Computed values

formula; space group; case; theory; remark; E − E(I41md ordering) [meV per atom]
Zr4NO; Cmmm; -; MS-B86bl; doubtful: it includes the strain energy of another functional's geometry; -5.274
ZrSnO4; P-421m; -; HSE06 hybrid DFT; -; -0.177
GeSnC; Imma; -; PET-OMat-S (machine-learned potential); -; -163.2
IrAlO4; Cmmm; -; TM; doubtful: it includes the strain energy of another functional's geometry; 54.19
WSiO4; Pmmm; ordered Pmm2 structure with 50% unlike-atom pairs; r2SCAN meta-GGA; doubtful: a label or description may not fit the structure that was computed; -0.958